Calculated properties

Q: What does r²SCAN give for ScZr2FeCu2Al3 (Amm2)?
A: The logarithmic volume derivative of the magnetic moment is 1.83 and the K is 116 GPa.

Q: What does r²SCAN give for Sr4Cu2O7 (P2_1/c, #14)?
A: The mean Bader charge on strontium atoms is 1.58 e, the mean Bader charge on copper atoms is 1.21 e and the mean Bader charge on oxygen atoms is -1.25 e.

Q: What does r2SCAN+rVV10 shifted to the HSE06 gap give for LiZn2InTe4 (I-42m, #121)?
A: The n_∞ is 2.67, the clamped-ion dielectric permittivity ε(∞) is 7.15, the optical constant n at 589 nm is 3.01, the birefringence Δn at long wavelengths is 0.001, the birefringence (λ = 589 nm) is 0.006 and the direct absorption edge (α = 1 μm⁻¹) is 2.29 eV.

Task: estimate the r²SCAN result for BaZrTeO6 (P-31c, #163).
Answer: B/G 2.35, v_l 5.21 km/s, transverse acoustic velocity 2.72 km/s, Debye sound velocity v_D 3.04 km/s, θ_D 358 K and minimum lattice thermal conductivity 0.92 W m⁻¹ K⁻¹

Task: estimate the r2SCAN+rVV10 shifted to the HSE06 gap result for RbAg2CuSe2 (Pnnm).
Answer: calculated onset energy in excess of the band gap E_g 0.60 eV, direct absorption edge (α = 10 μm⁻¹) 2.14 eV, absorption coefficient at 589 nm from direct transitions 8.5 per μm and maximum theoretical PV efficiency for a 0.5-micrometer-thick absorber (direct absorption only) 15.0 %

Task: estimate the r2SCAN+U result for NaScPuBr6 (P-31c, #163).
Answer: mean Na Bader volume 10.3 Å^3, mean Sc Bader volume 11.2 Å^3, mean Pu Bader volume 23.7 Å^3 and mean Br Bader volume 40.4 Å^3

Q: What does r2SCAN+rVV10 give for C2H10N2O12S4Zn3 (C2/c)?
A: The electron band mass is 3.50 mₑ.

Q: What does r²SCAN give for LiYMgCl6 (P-31c, #163)?
A: The n-type DOS effective mass is 9.4 mₑ, the effective conduction band density of states (300 K) is 7.3e+20 per cm³, the energy separation to the next conduction band is 0.00 eV, the effective hole mass is 2.1 mₑ, the hole DOS effective mass is 3.5 mₑ and the effective density of states at the valence band edge at room temperature is 1.6e+20 per cm³.